Computed values

trigonal Al6PAs2Sb3 [P3m1], silicon on the antimony site (site 3 of 3), substituted fraction x = 1/12
functional: DFT-r2SCAN
substitution energy: 0.93 eV

orthorhombic AlGa2NAs2 [Imm2], bismuth on the arsenic site (next to 4 Ga), substituted fraction x = 1/10
functional: PET-OMAD-S (machine-learned potential)
substitution energy: 1.63 eV

NiSiAs [F-43m], Ga substituting for Si, 1 in 8
functional: optB88-vdW
remark: doubtful: it includes the strain energy of another functional's geometry
substitution energy: -0.46 eV

rock-salt PbSe, iodine on the selenium site, substituted fraction x = 1/16
functional: DFT-r2SCAN
remark: doubtful
substitution energy: 0.45 eV

trigonal Al2InAs3 [P3m1], zinc on the aluminum site (site 2 of 2), substituted fraction x = 1/8
functional: DFT-PBEsol
substitution energy: 1.00 eV

trigonal Mo2SeTe3 [P3m1], antimony on the tellurium site (site 3 of 3), substituted fraction x = 1/12
functional: rev-vdW-DF2
remark: doubtful
substitution energy: 1.03 eV

monoclinic BiSb3S2Te4 [Cm], lead on the antimony site (site 3 of 3), substituted fraction x = 1/9
functional: vdW-DF-cx
remark: doubtful: it includes the strain energy of another functional's geometry
substitution energy: -0.62 eV

α-hexacelsian (Al2BaSi2O8), tin on the silicon site, substituted fraction x = 1/6
functional: DFT-PBEsol
substitution energy: 5.30 eV

WMoS2Te2 [P-6m2], Bi substituting for Te, 1 in 8
functional: rev-vdW-DF2
substitution energy: 1.05 eV

rhombohedral CsGeBr3 [R3m], Ag substituting for Ge, 1 in 7
functional: DFT-PBEsol
substitution energy: 0.86 eV

monoclinic TiHf3Se8 [P2/m], arsenic on the selenium site (site 3 of 4), substituted fraction x = 1/16
functional: SevenNet-l3i5 (machine-learned potential)
remark: doubtful: it includes the strain energy of another functional's geometry
substitution energy: 1.89 eV

beta-tin Si [I41/amd], indium at a substitutional site, substituted fraction x = 1/48
functional: DFT (LDA)
substitution energy: 0.61 eV

B2 MgAu [Pm-3m], Pd substituting for Au, 1 in 16
functional: PET-OMat-S (machine-learned potential)
substitution energy: -0.25 eV

MnP-type CrP, manganese on the chromium site, substituted fraction x = 1/16
functional: PET-OMat-S (machine-learned potential)
substitution energy: -0.09 eV

hexagonal WSi2 [P6222], indium on the silicon site, substituted fraction x = 1/18
functional: PET-OMat-S (machine-learned potential)
substitution energy: 2.11 eV

Co3NiSi8 [P-1], As substituting for Si (next to 2 Co and 2 Ni), 1 in 24
functional: DFT-PBEsol
substitution energy: 0.87 eV

trigonal SnHfS3Se [P3m1], arsenic on the sulfur site (site 2 of 3), substituted fraction x = 1/12
functional: optB88-vdW
remark: doubtful: it includes the strain energy of another functional's geometry
substitution energy: 2.94 eV

stannite GaZn2CuS4, aluminum on the zinc site, substituted fraction x = 1/8
functional: DFT-PBEsol
substitution energy: 0.89 eV

trigonal Cu2CaSrSb2 [P-3m1], platinum on the copper site, substituted fraction x = 1/8
functional: PET-OMAD-S (machine-learned potential)
substitution energy: -0.54 eV

ScIn3O6 [R3], Sn substituting for In (site 1 of 3), 1 in 9
functional: MACE-MPA-0 (machine-learned potential)
substitution energy: 0.28 eV

Sn2GeSi5 [Cmm2], As substituting for Si (site 3 of 3), 1 in 20
functional: DFT-PBEsol
substitution energy: 0.28 eV

fcc Pd, ruthenium at a substitutional site, substituted fraction x = 1/27
functional: optB86b-vdW
remark: doubtful: it includes the strain energy of another functional's geometry
substitution energy: 0.66 eV

rhombohedral K3SbSe4 [R3c], sulfur on the selenium site (4-fold site), substituted fraction x = 1/16
functional: DFT-PBEsol
substitution energy: -0.11 eV

WMo2SnTe8 [Pm], P substituting for Te (site 8 of 8), 1 in 16
functional: vdW-DF-C09
remark: doubtful: it includes the strain energy of another functional's geometry
substitution energy: 0.29 eV

orthorhombic HgCd3S4 [Amm2], silver on the mercury site, substituted fraction x = 1/4
functional: MACE-MPA-0 (machine-learned potential)
substitution energy: 0.38 eV

trigonal Al4CuNi [P3m1], mercury on the aluminum site (next to 3 Ni), substituted fraction x = 1/16
functional: DFT-r2SCAN
substitution energy: 1.32 eV

PtTiSe2Te2, bismuth on the tellurium site (next to 3 Ti) in a sheet, substituted fraction x = 1/8
functional: MACE-MPA-0 (machine-learned potential)
substitution energy: 1.06 eV

Ge3Si [R3m], Ga substituting for Ge (next to 1 Ge and 3 Si), 1 in 21
functional: DFT-PBEsol
remark: doubtful
substitution energy: 0.35 eV

Au4Cu [R-3m], Pt substituting for Au (next to 12 Au), 1 in 28
functional: PET-OMat-S (machine-learned potential)
substitution energy: -0.02 eV

fluorite-type CuAl2 [Fm-3m], silver on the copper site, substituted fraction x = 1/8
functional: DFT-PBEsol
substitution energy: 0.53 eV

PdIn [Pm-3m], Ag substituting for In, 1 in 16
functional: MACE-MPA-0 (machine-learned potential)
substitution energy: 0.25 eV

GaAl3N4 [Cm], Cd substituting for Ga (site 1 of 2), 1 in 4
functional: DFT-PBEsol
substitution energy: 4.12 eV